Calculated properties

crystal  space group  method  formation energy per atom [eV per atom]
Ga2CuSc  #63  r2SCAN+SOC  -0.53
Mg2Hg3Te5  I-4m2  PET-MAD-S 1.6 (machine-learned potential)  -0.56
LuLaSi2  #38  GGA-PBEsol  -0.75
Mn2Al  I4/mmm  MACE-MPA-0 (machine-learned potential)  -0.26
Ga4Ag3Pt  #146  vdW-DF3-opt2  -0.12
MoHf2SiC4  #156  GGA-PBEsol  0.06
Al2Co2Y  #139  r²SCAN  -0.33
YCd2SrTe4  #10  GGA-PBEsol  -0.86